HSE12 predicts that Se2W5 [I4/mmm] has a density of states within about 0.2 eV of the Fermi level of 0.347 states/eV per atom.
PBEsol gives β-dimolybdenum nitride a density of states within about 0.2 eV of the Fermi level of 0.679 states/eV per atom.
HSE06 predicts that I6PbPd [R-3m] (under biaxial strain of +0.75% in the (0001) plane) (remark: doubtful: the k-mesh, or the interpolation on it, may be too coarse) has a density of states within about 0.2 eV of the Fermi level of 0.131 states/eV per atom.
MVS predicts that Pd3Ag2 [P4/mmm] (+1% biaxial strain in the (001) plane) has a density of states within about 0.2 eV of the Fermi level of 0.787 states/eV per atom.
LAK gives SnInO4 [I-4m2] a density of states within about 0.2 eV of the Fermi level of 1.116 states/eV per atom.
GFN1-xTB (tight binding) predicts that B3InN3P [Imm2] (remark: doubtful: it relaxed to a cell whose proportions differ from the given one's by over 8%) has a density of states within about 0.2 eV of the Fermi level of 0.358 states/eV per atom.
rev-vdW-DF2+SOC gives Cu2InU2 [P4/mbm] (remark: not the ground state) a density of states within about 0.2 eV of the Fermi level of 2.097 states/eV per atom, a largest spin moment on one atom of 2.315 μB and a largest orbital moment on one atom, in size of 1.386 μB.
LAK gives TaCu2Al [P63/mmc] a density of states within about 0.2 eV of the Fermi level of 0.241 states/eV per atom.
OFR2 predicts that AuBa2Ca [Pmmn] (under biaxial strain of -0.8% in the (100) plane) has a density of states within about 0.2 eV of the Fermi level of 1.207 states/eV per atom.
PBEsol gives UCoGa [P-62m] (+2.4% biaxial strain in the (0001) plane, other dimensions held) a density of states within about 0.2 eV of the Fermi level of 1.521 states/eV per atom, a spin polarisation near the Fermi level of 53.02 %, a largest spin moment on one atom of 1.196 μB, an energy relative to the unstrained cell of 16.29 meV/atom and a mean in-plane stress, positive in tension of 6.328 GPa.
HSE06 gives Ba4Se3 [R-3m] a density of states within about 0.2 eV of the Fermi level of 0.393 states/eV per atom, a shear modulus (Hill average) of 12.03 GPa, a Young's modulus (Hill average) of 31.40 GPa, a Poisson's ratio (Hill average) of 0.305, a longitudinal speed of sound in a polycrystal of 3.100 km/s and a transverse speed of sound in a polycrystal of 1.643 km/s.
PBEsol predicts that metallic lead (Pb) [Im-3m] (+0.5% [001] uniaxial strain) has a density of states within about 0.2 eV of the Fermi level of 0.571 states/eV per atom, a mean Fermi velocity of 13.54 10⁵ m/s, an energy relative to the unstrained cell of -0.190 meV/atom and a uniaxial stress, positive in tension of -0.269 GPa.
HSE06 predicts that Sn5C4O [Immm] has a density of states within about 0.2 eV of the Fermi level of 0.118 states/eV per atom.
rMS-RPBEl predicts that CdLiYb [P-6m2] (-3% [11-20] uniaxial strain) has a density of states within about 0.2 eV of the Fermi level of 0.671 states/eV per atom.
HSE06 predicts that Co4Ta5W [P4/mmm] (pressurized to 3 GPa) has a density of states within about 0.2 eV of the Fermi level of 0.716 states/eV per atom.
LDA gives CoCuNiTi [Pmmm] a density of states within about 0.2 eV of the Fermi level of 0.239 states/eV per atom and a mean Fermi velocity of 3.015 10⁵ m/s.
BLYP gives LiO6Pb2Ti [R3] (+1.5% [1-100] uniaxial strain) a density of states within about 0.2 eV of the Fermi level of 0.295 states/eV per atom.
HISS predicts that Zr3NbFe2 [P4/mmm] has a density of states within about 0.2 eV of the Fermi level of 0.417 states/eV per atom.
HSE06 predicts that AgCa2Pt4Sb3 [P-4m2] (remark: doubtful) has a density of states within about 0.2 eV of the Fermi level of 0.317 states/eV per atom.
r2SCAN gives Sc4Ru3Pd [Cmmm] a density of states within about 0.2 eV of the Fermi level of 0.483 states/eV per atom.
TASK gives O6YZn2 [P-31m] (remark: doubtful: the cells may be in different spin or electronic states, so their differences needn't come from the stated change) a density of states within about 0.2 eV of the Fermi level of 1.277 states/eV per atom.
HSE12s+SOC predicts that InPt2Y2 [P4/mbm] (under biaxial strain of +1.5% in the (001) plane) (remark: doubtful) has a density of states within about 0.2 eV of the Fermi level of 0.422 states/eV per atom.
LDA predicts that Cd3Ru2Y [P6/mmm] (pressurized to 5 GPa) has a density of states within about 0.2 eV of the Fermi level of 0.981 states/eV per atom.
TM predicts that Au5Li [P-62m] has a density of states within about 0.2 eV of the Fermi level of 0.283 states/eV per atom.